## unsupported 6-cation-layer HfO2 (001) slab cleaved from the tetragonal P42/nmc phase, indexed on a 3.6 × 3.6 × 5.2 Å cell, at -3% biaxial strain, bare
one-shot HSE06 on r2SCAN+rVV10 orbitals and geometries results
remark: not checked against measurements; the k-mesh can miss a band edge
IP (average of both sides): 8.87 eV
electron affinity averaged over both surfaces: 3.10 eV
theoretical E_gap (counting any surface states): 5.77 eV